At the LDA level, a bilayer of GaSe-type Ga2SeTe (Se-Ga-Ga-Te from the bottom) in AbbA CbbC stacking (stacking listed bottom to top, anions in uppercase) (remark: not checked against measurements) shows an energy relative to AbbA BaaB stacking of -2.63 meV per unit cell, an interlayer spacing between the facing atomic planes of 3.131 Å, an electrostatic potential step (vacuum above minus below) of 556.4 mV, an interlayer shear mode of rigid layers of 15.0 cm-1 and an interlayer breathing mode of rigid layers of 22.3 cm-1.